Relaxed structures from a DFT study of an O vacancy near the interface of Hf0.5Zr0.5O2/SiO2 on Si(001)

They can include metastable forms and reference structures, such as a clean host or a free molecule. Learned potentials proposed many of the starting structures, and made any amorphous part.

A periodic cell (H8Hf34O259Si244Zr32, charge +1, net moment 1 μB), relaxed in HSE06:
577
Lattice="10.8885 10.8885 0 -10.8885 10.8885 0 1.0861 -0.355 38.0228" pbc="T T T"
O -8.031 13.611 0.149
O 2.859 13.608 0.144
O -2.558 8.107 0.211
O -2.558 18.996 0.207
Si -1.421 9.265 0.279
Si -6.854 14.734 0.298
Si 4.035 14.732 0.291
Si -1.417 20.15 0.272
Si 1.602 1.722 0.423
Si 2.017 7.059 0.399
Si -6.776 9.386 0.437
Si 4.117 9.391 0.443
Si 1.602 12.609 0.42
Si 2.015 17.938 0.383
Si -3.675 6.968 0.507
Si -3.673 17.856 0.505
Si -1.705 3.569 0.627
Si -3.375 12.682 0.589
Si 7.511 12.681 0.593
Si -1.705 14.458 0.626
Si 0.249 8.149 1.562
Si -8.055 10.939 1.63
Si 2.835 10.942 1.634
Si 0.252 19.032 1.555
Si 3.034 5.457 1.731
Si -2.404 10.901 1.728
Si 8.489 10.899 1.724
Si -5.213 13.665 1.669
Si 5.674 13.667 1.67
Si 3.032 16.343 1.723
Si -2.57 5.383 1.812
Si -5.247 8.188 1.754
Si 5.645 8.187 1.755
Si -2.57 16.271 1.812
Si 0.109 2.758 1.859
Si 0.11 13.645 1.857
Si -1.096 6.792 3.008
Si -9.356 9.532 3.006
Si 1.534 9.536 3.011
Si -6.614 12.265 2.988
Si 4.275 12.267 2.99
Si -1.094 17.68 3.005
Si 1.564 4.155 3.076
Si -6.542 6.797 3.132
Si 4.35 6.798 3.136
Si -3.852 9.567 3.057
Si 7.041 9.566 3.056
Si 1.564 15.042 3.073
Si -1.099 1.29 3.197
Si -3.96 4.107 3.166
Si -1.098 12.179 3.198
Si -3.96 14.994 3.165
Si -2.535 2.706 4.441
Si 0.218 5.486 4.448
Si -7.972 8.188 4.39
Si -2.479 8.163 4.379
Si 2.917 8.189 4.392
Si -5.255 10.914 4.392
Si 5.635 10.913 4.39
Si -7.956 13.627 4.386
Si -2.535 13.595 4.442
Si 2.932 13.628 4.386
Si 0.219 16.374 4.447
Si -2.477 19.05 4.378
Si -5.242 5.466 4.543
Si -10.628 10.834 4.502
Si 0.261 10.837 4.505
Si -5.24 16.353 4.545
Si -1.154 4.09 5.777
Si 4.255 4.081 5.809
Si -3.829 6.835 5.81
Si 1.572 6.845 5.786
Si -6.601 9.542 5.766
Si -1.149 9.498 5.802
Si 4.29 9.543 5.766
Si -9.279 12.259 5.793
Si -3.904 12.252 5.785
Si 1.609 12.261 5.794
Si 6.985 12.251 5.784
Si -1.153 14.979 5.778
Si 4.254 14.971 5.809
Si -3.826 17.723 5.81
Si 1.572 17.732 5.785
Si -1.148 20.385 5.801
Si 0.216 2.728 7.136
Si 2.914 5.473 7.141
Si -5.225 8.192 7.143
Si 5.665 8.191 7.142
Si -2.523 10.887 7.119
Si 8.366 10.886 7.117
Si -5.248 13.617 7.146
Si 0.216 13.617 7.138
Si 5.64 13.618 7.144
Si 2.913 16.361 7.141
Si -2.493 5.449 7.169
Si 0.21 8.159 7.17
Si -7.934 10.906 7.166
Si 2.956 10.907 7.165
Si -2.492 16.337 7.17
Si 0.21 19.046 7.17
Si -1.17 1.362 8.478
Si -3.887 4.083 8.501
Si 1.563 4.116 8.493
Si -6.592 6.811 8.494
Si -1.142 6.808 8.541
Si 4.297 6.812 8.494
Si -9.315 9.53 8.503
Si -3.86 9.549 8.506
Si 1.573 9.532 8.502
Si 7.029 9.549 8.505
Si -6.573 12.268 8.53
Si -1.171 12.252 8.479
Si 4.316 12.27 8.528
Si -3.887 14.972 8.502
Si 1.562 15.006 8.495
Si -1.142 17.697 8.542
Si 2.953 2.786 9.843
Si 0.171 10.871 9.832
Si 11.059 10.87 9.831
Si 2.954 13.675 9.842
Si -5.24 5.448 9.864
Si 0.213 5.444 9.889
Si 5.649 5.448 9.865
Si -7.935 8.181 9.863
Si -2.52 8.18 9.882
Si 2.954 8.184 9.862
Si 8.368 8.181 9.882
Si -5.192 10.914 9.876
Si 5.696 10.916 9.873
Si -2.538 13.598 9.859
Si 8.35 13.597 9.857
Si 0.212 16.333 9.892
Si 1.56 1.381 11.078
Si 1.561 12.272 11.078
Si -1.2 4.085 11.197
Si -3.901 6.819 11.22
Si 1.587 6.825 11.22
Si 6.987 6.821 11.221
Si -6.532 9.533 11.202
Si 4.355 9.541 11.201
Si -1.203 14.977 11.201
Si 1.587 17.712 11.224
Si 4.316 4.11 11.275
Si -1.181 9.542 11.268
Si 9.707 9.543 11.268
Si -3.86 12.251 11.292
Si 7.029 12.25 11.29
Si 4.316 14.998 11.275
Si 0.172 2.656 12.44
Si -7.921 10.974 12.403
Si 2.967 10.979 12.407
Si 0.173 13.547 12.44
Si -2.548 5.466 12.569
Si 2.965 5.522 12.61
Si -5.206 8.18 12.638
Si 0.221 8.177 12.581
Si 5.682 8.188 12.633
Si -2.552 16.358 12.576
Si 2.966 16.408 12.614
Si 0.221 19.066 12.582
Si -2.556 10.854 12.702
Si 8.334 10.856 12.702
Si -5.21 13.624 12.661
Si 5.677 13.623 12.659
Si 1.531 4.047 13.71
Si -9.219 9.607 13.749
Si 1.665 9.612 13.749
Si 1.53 14.937 13.715
Si -1.16 6.818 13.927
Si -6.608 12.204 13.926
Si -1.106 12.219 13.935
Si 4.277 12.212 13.932
Si 9.784 12.217 13.94
Si -1.161 17.712 13.931
Si 4.25 6.936 14.049
Si -3.881 15.023 14.029
Si 7.017 15.017 14.019
Si -6.633 6.922 14.059
Si -3.883 9.482 14.151
Si 7.004 9.486 14.15
Si 2.626 2.522 15.063
Si 0.041 5.182 15.066
Si 2.619 13.414 15.076
Si 0.041 16.076 15.068
Si 0.566 0.192 15.166
Si -2.17 2.978 15.197
Si -7.604 8.782 15.22
Si 3.283 8.793 15.221
Si -5.788 10.407 15.23
Si 5.101 10.413 15.23
Si 0.56 11.083 15.167
Si -2.168 13.87 15.192
Si -5.025 5.766 15.319
Si 5.851 5.786 15.316
Si -2.648 7.848 15.462
Si 8.24 7.856 15.467
O 1.567 1.403 15.605
O 1.564 12.289 15.612
O -1.05 4.088 15.681
O -1.051 14.982 15.678
O -3.825 6.769 15.778
O 7.064 6.774 15.78
H 0.825 5.812 16.15
H 0.822 16.701 16.158
O 3.059 3.326 16.409
O 3.04 14.22 16.425
O -2.726 13.113 16.531
O 8.142 13.118 16.534
O 0.319 10.264 16.572
H -5.509 10.835 16.631
H 5.381 10.838 16.632
O 0.331 21.154 16.574
O 5.105 5.436 16.725
O 2.512 8.69 16.701
O 5.152 16.261 16.732
O 2.507 19.556 16.695
O -1.971 8.108 16.95
O -1.976 19.011 16.955
Si 1.294 9.383 17.538
Si 1.304 20.267 17.539
Si 2.581 3.4 17.948
O -4.414 14.495 17.919
O -0.857 5.931 17.994
Si -3.041 13.65 18.019
Si 7.857 13.607 18.044
Si 2.578 14.295 17.968
O 6.462 14.424 18.013
O -0.863 16.842 18.01
O 1.062 4.004 18.065
Si 5.296 4.687 18.129
O 1.059 14.9 18.097
Si -1.089 7.523 18.185
O 0.353 8.253 18.215
Si 5.31 15.545 18.157
Si -1.096 18.435 18.198
O 0.348 19.159 18.228
O -1.667 3.487 18.518
O -1.676 14.4 18.518
O 2.634 1.929 18.587
O 3.813 4.229 18.632
Si -0.39 4.511 18.631
O 2.653 12.819 18.604
O 3.813 15.122 18.648
Si -0.397 15.421 18.646
O -8.906 10.274 18.707
O 1.947 10.284 18.719
O -3.463 12.448 18.991
O 7.499 12.366 18.995
O -4.97 5.611 19.322
O 5.9 5.619 19.314
Si -8.846 11.666 19.529
Si 2.047 11.673 19.543
O -1.847 7.762 19.63
O -1.859 18.699 19.638
O 0.523 1.236 19.9
O 0.551 12.187 19.931
O -4.248 10.124 19.998
O 6.596 10.095 20.05
O -0.154 4.755 20.209
O -0.186 15.666 20.224
Si 7.507 11.436 20.3
Si -3.387 11.485 20.267
O -1.792 11.183 20.438
O 9.092 11.114 20.534
Si -4.503 5.235 20.825
Si -4.563 16.149 20.832
O -7.981 11.536 20.885
O 2.908 11.496 20.898
Si -0.518 1.02 21.09
O -3.06 4.578 21.095
Si -0.551 11.976 21.058
O -3.114 15.523 21.141
Si -1.624 8.01 21.219
Si -1.716 18.939 21.235
Hf -4.847 8.83 21.331
Hf 5.908 8.824 21.369
O -4.48 6.706 21.534
O 6.272 6.725 21.544
O -0.38 8.912 21.534
O -5.67 15.128 21.468
O 5.293 15.1 21.481
O -3.823 12.145 21.669
O 7.043 12.123 21.679
O 3.257 16.686 21.715
O -0.549 19.876 21.675
Zr -1.161 4.476 21.806
O 3.157 5.829 21.819
Zr -1.19 15.412 21.83
O -0.874 2.414 21.909
O -6.701 8.267 21.921
O -0.889 13.35 21.912
O 4.016 8.282 22.042
O -2.955 8.618 22.034
O 7.804 8.601 22.032
O -1.531 6.608 22.093
O -1.58 17.529 22.083
O 2.825 3.211 22.246
O 2.878 14.068 22.214
Si 3.903 15.3 22.239
O 1.583 18.644 22.179
Si 3.857 4.436 22.27
O 0.179 0.322 22.382
O 0.035 11.203 22.362
Si 3.044 18.123 22.406
Si 2.949 7.207 22.62
O -5.417 10.272 22.625
O 5.346 10.312 22.644
O 1.413 7.57 22.756
Hf -7.77 11.974 22.79
Hf 3.154 11.961 22.796
O 0.362 4.738 23.196
Zr 0.625 9.381 23.184
O 0.39 15.704 23.172
Zr 0.709 20.154 23.166
O -8.269 10.012 23.314
O 2.51 10.018 23.336
Zr -3.28 6.671 23.362
Zr -3.303 17.567 23.357
Hf -4.31 11.782 23.561
Hf 6.583 11.774 23.576
O -6.019 12.832 23.599
O 4.892 12.857 23.626
O 1.569 12.727 23.715
O 1.599 1.857 23.801
O 3.859 4.634 23.928
O -4.414 5.057 23.854
O 3.848 15.526 23.894
O -4.417 15.944 23.877
Hf -0.441 1.603 23.986
O -2.042 4.905 23.984
Hf -0.472 12.485 23.981
O -2.481 12.898 24.043
O 8.414 12.905 24.045
O -2.031 15.797 23.971
O -4.97 7.651 24.096
O 5.901 7.66 24.107
O 3.371 18.137 24.079
Hf 1.858 3.859 24.235
O 3.424 7.239 24.245
Zr -6.432 9.238 24.169
Zr 4.447 9.245 24.228
Hf 1.848 14.742 24.197
O 0.597 18.752 24.714
Zr -0.482 6.011 24.767
O -2.057 7.496 24.807
O -0.262 10.633 24.769
O 10.641 10.689 24.795
Zr -0.452 16.941 24.772
O -2.156 18.357 24.829
O -4.64 10.198 24.949
O 6.267 10.185 24.936
Hf 5.053 16.851 25.022
Hf 5.083 5.951 25.071
O -7.167 11.241 25.15
O 3.727 11.21 25.116
Zr -3.373 14.54 25.079
Zr 7.505 14.536 25.07
O 0.134 3.134 25.343
O 0.119 13.978 25.296
O 1.424 5.669 25.388
O 1.405 16.394 25.473
O -4.322 12.614 25.558
O 6.578 12.6 25.574
Zr -6.351 13.106 25.772
Zr 4.548 13.122 25.766
O 2.702 13.901 25.92
O 2.712 3.079 25.975
O -5.283 14.934 25.998
O 5.589 14.943 25.971
O -7.166 8.79 26.08
Hf 2.167 18.227 26.062
Hf 2.289 7.307 26.214
O 3.784 8.808 26.177
O -4.136 6.284 26.343
O 6.732 6.288 26.389
O -1.059 6.006 26.645
O 3.818 6.027 26.643
O -2.243 9.759 26.579
O 8.65 9.773 26.581
O 3.781 16.956 26.557
O -1.076 16.902 26.65
Hf -2.553 7.592 26.836
Hf 8.334 7.596 26.843
Hf 10.56 10.466 26.841
Zr -4.045 10.648 26.816
Zr 6.859 10.644 26.815
O 1.49 0.799 26.933
O 1.267 9.082 26.869
Hf -0.341 10.45 26.855
O 1.461 11.664 26.898
O 1.293 20.03 26.933
O -2.893 3.765 26.965
Zr -7.844 10.482 26.986
Zr 3.049 10.511 26.997
O -2.878 14.651 26.972
O -0.929 1.489 27.126
O -0.943 12.363 27.098
Hf 0.948 2.727 27.248
Hf 0.941 13.615 27.204
O -6.163 11.813 27.407
O 4.701 11.816 27.395
O -4.332 8.81 27.622
O 6.564 8.812 27.629
Zr -4.379 4.941 27.94
Zr -4.352 15.825 27.964
O -0.909 7.907 28.115
O 1.906 17.771 28.096
O -0.903 18.815 28.1
O 1.991 6.893 28.196
O -3.598 12.044 28.229
O 7.278 12.044 28.231
O -0.493 3.935 28.278
O -0.478 14.814 28.251
O 2.256 3.769 28.438
O 2.264 14.655 28.37
Hf -1.993 13.401 28.459
Hf 8.879 13.406 28.46
O -5.957 14.583 28.538
O 4.925 14.566 28.495
O -2.857 6.193 28.588
Zr 3.365 16.371 28.552
O -2.83 17.071 28.607
Zr 3.434 5.434 28.652
Hf -0.9 16.759 28.817
Hf -0.936 5.858 28.853
O -5.668 6.414 28.897
O -0.257 10.329 28.917
O 10.625 10.337 28.928
O 5.264 6.405 28.952
O -8.104 9.711 28.966
O 2.735 9.741 28.954
Zr 0.824 8.505 29.073
Zr 0.834 19.413 29.057
Zr -5.266 12.781 29.273
Zr 5.613 12.797 29.263
O 0.914 1.866 29.446
O 0.926 12.755 29.415
Hf -5.09 8.338 29.461
Hf 5.806 8.348 29.468
O -3.571 14.354 29.478
O 7.304 14.374 29.472
O -5.459 10.472 29.692
O 5.406 10.468 29.675
O -7.133 12.394 29.965
O 3.748 12.401 29.957
O 0.192 6.922 30.201
O 0.201 17.826 30.189
Hf 2.353 2.936 30.322
O -1.615 12.755 30.335
O 9.251 12.766 30.34
Hf 2.361 13.856 30.27
O 2.907 15.981 30.43
O 2.945 5.065 30.503
O -3.491 8.206 30.462
O 7.408 8.237 30.463
Hf -7.247 10.367 30.599
Hf 3.624 10.369 30.589
Zr 0.005 11.379 30.659
Zr 10.884 11.369 30.666
O -1.334 4.674 30.828
O -1.323 15.547 30.813
O -6.437 8.487 30.974
O 4.428 8.486 30.961
O 0.875 9.352 30.97
O 0.884 20.253 30.971
O -5.043 13.413 31.328
O 5.853 13.399 31.32
Zr -2.957 14.146 31.494
Zr 7.923 14.137 31.494
O 1.98 0.862 31.674
O 1.053 3.691 31.746
O 1.971 11.737 31.666
O 1.068 14.572 31.722
Si -3.158 8.413 32.027
Si 7.734 8.418 32.032
Si -0.293 15.388 32.037
Si -0.308 4.507 32.056
O 3.514 14.267 32.13
O 3.489 3.348 32.191
O -3.8 4.946 32.171
O -3.796 15.836 32.174
Hf 0.29 18.752 32.235
O 2.412 7.201 32.345
O -1.7 7.85 32.283
Hf 0.285 7.862 32.252
O 2.422 18.101 32.33
O -1.697 18.741 32.285
O -3.396 9.962 32.392
O 7.484 9.962 32.412
O -0.992 11.015 32.368
O 9.886 11.016 32.375
Zr 2.518 5.17 32.595
Si -6.049 13.479 32.612
Si 4.835 13.487 32.594
Zr 2.531 16.073 32.553
O 0.348 5.815 32.72
O -3.072 12.6 32.699
O 7.809 12.603 32.715
O 0.362 16.701 32.692
O 6.525 7.604 32.842
O -7.671 9.838 32.758
O 3.221 9.839 32.756
O -4.36 7.607 32.854
Hf -6.809 7.958 33.042
Hf 4.073 7.954 33.038
Si -2.465 11.146 33.015
Si 8.416 11.148 33.027
O -6.599 11.983 32.96
O 4.268 12.001 32.95
O 4.758 16.854 33.044
O 4.757 5.962 33.056
Si -8.121 11.363 33.069
Si 2.758 11.362 33.063
O -1.114 3.6 33.164
Si -4.485 5.957 33.195
Si 6.402 5.958 33.196
O -1.099 14.487 33.153
O -5.443 14.194 33.942
O 5.433 14.198 33.93
O 0.305 8.727 34.027
O 0.312 19.608 34.018
O 1.945 0.784 34.386
O 1.937 11.671 34.38
O 2.456 5.238 34.536
O 2.457 16.125 34.501
O -3.675 5.848 34.601
O -2.623 10.969 34.632
O 8.267 10.97 34.644
O -3.676 16.743 34.602
Si -0.888 3.44 34.827
Si -0.885 14.328 34.818
O 3.434 7.65 34.896
O 3.433 18.532 34.894
O 0.637 2.879 35.159
O 0.636 13.767 35.16
O -1.609 7.464 35.339
O -2.083 13.398 35.326
O 8.806 13.399 35.343
O -1.607 18.353 35.335
O 3.498 2.531 35.413
O -1.237 4.912 35.379
O 3.493 13.419 35.407
O -1.238 15.799 35.369
Si 1.971 1.945 35.531
Si -0.125 8.155 35.467
Si 1.968 12.831 35.528
Si -5.766 13.681 35.474
Si 5.117 13.683 35.464
Si 2.465 17.375 35.532
Si -0.12 19.037 35.457
Si -2.383 6.063 35.576
Si 2.468 6.5 35.55
O -4.673 12.463 35.612
O 6.211 12.467 35.602
Si -2.381 16.952 35.573
Si -3.062 12.141 35.655
Si 7.821 12.143 35.661
O 0.96 7.015 35.825
O 0.958 17.888 35.811
O -0.079 9.234 36.704
O -5.445 14.687 36.714
O 5.44 14.687 36.706
O -0.069 20.113 36.697
O 1.886 1.254 36.99
O 2.892 5.93 37.005
O 1.887 12.138 36.986
O 2.892 16.807 36.989
O -3.006 6.001 37.069
O -3.001 16.887 37.068
H -5.045 9.605 37.249
O -2.714 11.695 37.153
O 8.158 11.696 37.161
H -0.149 3.63 37.312
H 5.847 9.608 37.254
H -0.152 14.521 37.311
O -6.775 7.902 37.982
O 4.114 7.909 37.992
